Calculated properties

When the band of the N-H stretch of weakly hydrogen-bonded NH bonded to three Al (the lower in wavenumber of 2 such; one mode per cell) at the reacting site after the step O-H* + MoO2Cl2 → O-MoO2Cl* + HCl on AlN(101̄0) passivated with one OH group on every outermost Al and one H atom on every outermost N (0.9 nm² cell) is calculated with rev-vdW-DF2 (remark: the product may have lower forms), the band position (harmonic approximation) is 3232 1/cm. We ran DFT (PBEsol) on the band of the symmetric Mo-N stretch of N bonded to two C and two Mo (mixed with the torsion of CH3 bonded to N; motion of the slab's own bonds; one mode per cell) at the reacting site after the step SiMe3(NMe2) → SiMe3* + NMe2* on Mo(110), with half a layer of O in threefold hollows (2×1) (1.1 nm² cell) (remark: such values missed their lab check in r2SCAN+rVV10; the product may have lower forms; less sure, as it couples to atoms that were held) and found that its band position (harmonic approximation) is 354 1/cm. When a Mg_Si-S_C pair in 4H-silicon carbide (4H polytype, charge 0, C3v symmetry, local vibrational mode: the 3rd highest of 3, mostly of atoms other than the defect's Mg, in a phonon gap) is calculated with HSE06 at r2SCAN's lattice (remark: its lab check passed, but had no case like this), the harmonic wavenumber ν̃ is 698 1/cm. When a N_O-V_Al pair in alpha-alumina (No. 167) (charge -3, C1 symmetry, local vibrational mode: the only one) is calculated with HSE06 at r2SCAN's lattice (remark: its lab check passed, but had no case like this; may lie within the host's longitudinal optical band), the harmonic wavenumber ν̃ is 922 1/cm. We ran DFT (PBEsol) on the band of the bend of OH bonded to Ga (mixed with the bend of OH bonded to two Zn; the higher in wavenumber of 2 such; one mode per cell) at the reacting site after the step O-H* + AlMe3 → O-AlMe2* + CH4 on amorphous InGaZnO₄ surface carrying 6.9 × 10¹⁴ OH/cm² (1.2 nm² cell) (remark: such values missed their lab check in r2SCAN+rVV10; one small patch, and a learned potential made the glass; the product may have lower forms) and found that its band position (harmonic approximation) is 972 1/cm. We ran rev-vdW-DF2 on the band of the O-H stretch of OH bonded to Si (one mode per cell) at the reacting site after the step O-H* + RuCpEt(CO)2 → O-Ru(C5H5)(CO)2* + C2H6 on α-cristobalite SiO₂(101) surface with 4.9 single silanol groups per nm² (1.6 nm² cell) (remark: such values missed their lab check in r2SCAN+rVV10; the product may have lower forms) and found that its band position (harmonic approximation) is 3655 1/cm. When the band of the rock of CH3 bonded to Si (the 3rd highest in wavenumber of 3 such; one mode per cell) at the reacting site before the step Cl* + SiMe3* → SiMe3Cl (earlier: SiMe3Cl dissociates at its bond to Cl) on Ir(111) (clean) (1.0 nm² cell) is calculated with DFT (PBEsol) (remark: such values missed their lab check in r2SCAN+rVV10), the band position (harmonic approximation) is 631 1/cm. When a Bi_Ge-Hᵢ pair in germanium-I (at the measured lattice, charge 0, C3v symmetry, local vibrational mode: the 2nd highest of 2, a bend or wag of H across its bond to Ge, 2-fold degenerate) is calculated with hybrid DFT (HSE06) (remark: the cell may be too small), the harmonic vibrational frequency (64-site supercell, single k-point) is 844 1/cm. When a Ge_La-Si_La pair in A-lanthanum oxide (charge 0, C1 but nearly Cs symmetry, further mode above the host's phonon bands: the only one, largest on an O with 1 Ge, 3 La and 4 O as neighbours) is calculated with DFT (r2SCAN), the harmonic wavenumber ν̃ is 564 1/cm. When the band of the Hf-O stretch of OH bonded to two Hf (one mode per cell) at the reacting site after the step O-H* + MoO2Cl2 → O-MoO2Cl* + HCl on amorphous HfO₂ surface carrying 6.7 × 10¹⁴ OH/cm² (1.2 nm² cell) is calculated with r2SCAN+rVV10 (remark: such values missed their lab check in r2SCAN+rVV10; one small patch, and a learned potential made the glass; the product may have lower forms; less sure, as it couples to atoms that were held), the band position (harmonic approximation) is 516 1/cm. We ran r2SCAN+rVV10 on the band of the symmetric C-H stretch of CH3 bonded to C (one mode per cell) at the reacting site after the step AlMe2(OiPr) → AlMe(OiPr)* + Me* on Ru(0001) (clean) (1.0 nm² cell) (remark: such values missed their lab check in r2SCAN+rVV10; the product may have lower forms) and found that its band position (harmonic approximation) is 3019 1/cm, its anharmonic wavenumber estimated from a Morse potential is 2891 1/cm and its ω_harm (D in place of H) is 2169 1/cm. When the band of the bend of SiH bonded to three Si (4 modes per cell) beside the reacting site before the step SiH3Cl(g) → SiH3* + Cl* (at two bonded surface atoms (bare Si and bare Si)) on otherwise H-terminated Si(110) (1.3 nm² cell) is calculated with r2SCAN+rVV10, the intensity-weighted mean harmonic frequency is 631 1/cm and the ω_harm (D in place of H) is 471 1/cm. When a C_As-V_As pair in zinc-blende gallium arsenide (No. 216) (charge 0, C1 symmetry, local vibrational mode: the 3rd highest of 3, mainly a stretch of Ga-C) is calculated with PBEsol at r2SCAN's lattice, the harmonic vibrational frequency (64-site supercell, single k-point) is 497 1/cm. We ran r2SCAN+rVV10 on the band of the symmetric C-H stretch of CH3 bonded to N (2 modes per cell) at the reacting site before the step SiMe3* → SiMe2* + Me* (earlier: SiMe3(NMe2) dissociates at its bond to NMe2) on bare Al(111) (1.1 nm² cell) (remark: such values missed their lab check in r2SCAN+rVV10) and found that its intensity-weighted mean harmonic frequency is 2969 1/cm, its anharmonic wavenumber estimated from a Morse potential is 2833 1/cm and its ω_harm (D in place of H) is 2131 1/cm. When the band of the skeletal bend at N bonded to two C and two Zr (mixed with the rock of CH3 bonded to N; the higher in wavenumber of 2 such; one mode per cell) at the reacting site after the step SiMe3(NMe2) → SiMe3* + NMe2* on pristine m-ZrO₂(1̄11) surface (1.3 nm² cell) is calculated with rev-vdW-DF2 (remark: such values missed their lab check in r2SCAN+rVV10; the product may have lower forms), the band position (harmonic approximation) is 522 1/cm. We ran r2SCAN+rVV10 on a loss peak (mostly the antisymmetric N-H stretch of weakly hydrogen-bonded NH2 bonded to Si) in the infrared difference spectrum (after less before, reacting groups only, field normal to the surface, 20 cm-1 line width) of the step N-H* + HfCl4 → N-HfCl3* + HCl on (0001) face of beta-Si₃N₄ carrying 6.0 NH₂ sites and 6.0 NH sites per nm² (1.5 nm² cell) (remark: such values missed their lab check in r2SCAN+rVV10; the product may have lower forms) and found that its band position (harmonic approximation) is 3601 1/cm. We ran DFT (r2SCAN) on a P_N-Gaᵢ pair in wurtzite gallium nitride (charge +1, C1 symmetry, local vibrational mode: the 3rd highest of 4 found about its light atoms, in a phonon gap) (remark: its lab check passed, but had no case like this) and found that its harmonic wavenumber ν̃ is 408 1/cm. When a C_S-Se_S pair in 2H-molybdenum disulfide (2H polytype, at the measured lattice, charge 0, C3v symmetry, local vibrational mode: the 2nd highest of 3) is calculated with DFT (PBEsol), the harmonic wavenumber ν̃ is 582 1/cm. When the band of the antisymmetric C-H stretch of CH3 bonded to N (3 modes per cell) at the reacting site after the step SiMe3(NMe2) → SiMe3* + NMe2* on W(110)-(2×1)-O with O in threefold hollows at half-monolayer coverage (1.1 nm² cell) is calculated with DFT (PBEsol) (remark: such values missed their lab check in r2SCAN+rVV10; the product may have lower forms), the intensity-weighted mean harmonic frequency is 2982 1/cm. We ran RPBE at r2SCAN's lattice on Sn on In's site next to interstitial O in bixbyite In2O3 (Ia-3) (charge +1, C1 symmetry, local vibrational mode: the only one found about its light atoms, mainly a stretch of O-O) (remark: its lab check passed, but had no case like this) and found that its harmonic wavenumber ν̃ is 895 1/cm. We ran DFT (PBEsol) on the band of the antisymmetric deformation of CH3 bonded to O (2 modes per cell) at the reacting site before the step OMe* + H* → MeOH (earlier: MeOH dissociates at a bond to H) on Rh(111) (clean) (1.0 nm² cell) (remark: such values missed their lab check in r2SCAN+rVV10) and found that its intensity-weighted mean harmonic frequency is 1399 1/cm. When the band of the S-H stretch of weakly hydrogen-bonded SH2 bonded to Zn (the highest in wavenumber of 3 such; one mode per cell) at the reacting site before the step S-H* + SiMe3(NMe2) → S-SiMe3* + HNMe2 on (110) face of zinc-blende ZnS covered with one H₂S per outermost zinc atom, with one in three molecules dissociated into SH and H (1.2 nm² cell) is calculated with r2SCAN+rVV10, the band position (harmonic approximation) is 2445 1/cm and the ω_harm (D in place of H) is 1756 1/cm. When a Na_Zn-S_O pair in wurtzite zinc oxide (No. 186) (charge +3, C1 but nearly Cs symmetry, local vibrational mode: the highest of 6 found about its light atoms) is calculated with RPBE at r2SCAN's lattice (remark: its lab check passed, but had no case like this; further local modes may be missing), the harmonic wavenumber ν̃ is 752 1/cm.